formula & case & functional & remark & result \\
\hline
4H-SiC & (F_C–C_Si) defect complex, 4H polytype, charge -1, on the C site with 4 Si at 1.88 to 1.90 Å and the Si site with 4 C at 1.89 to 1.90 Å & r2SCAN & - & mean Bader charge on 2 Si atoms at 2.9 Å from the defect centre 2.07 e; mean Bader charge on 2 C atoms at 3.2 Å from the defect centre -2.75 e; Bader charge of one Si atom 3.3 Å from the defect center 2.73 e; mean Bader charge on 2 Si atoms at 3.5 Å from the defect centre 2.73 e; mean Bader charge on 2 C atoms at 4.0 Å from the defect centre -2.76 e; mean Bader charge on 2 C atoms at 4.2 Å from the defect centre -2.75 e \\
α-cristobalite SiO2(101) with 4.9 Cl per nm² & surface Si atom (bonded to 3 O, and to C of the adsorbate; 2.3 Å below the adsorbate-free surface's top heavy atom) beside reacted AlMe3 (split into C2H6AlCl (with Cl from the slab, with no bond to the surface) and CH3 (on Si)), coverage 0.61 per nm² & r2SCAN on r2SCAN+rVV10 geometries & other products may be lower & ground-state QTAIM charge of Si 3.12 e; Bader charge of Si with the core hole (hole charge included) 3.00 e \\
amorphous Si3N4 surface with F and NH densities of 4.3 and 4.3 nm⁻², respectively & surface Si atom (bonded to 4 N, and to N of the adsorbate; 1.5 Å below the adsorbate-free surface's top heavy atom) beside intact adsorbed pyridine, coverage 0.86 per nm² & r2SCAN on r2SCAN+rVV10 geometries & one small patch, and a learned potential made the glass; the surface is metastable, as it has a lower form & ground-state QTAIM charge of Si 3.06 e; Bader charge of Si with the core hole (hole charge included) 2.87 e \\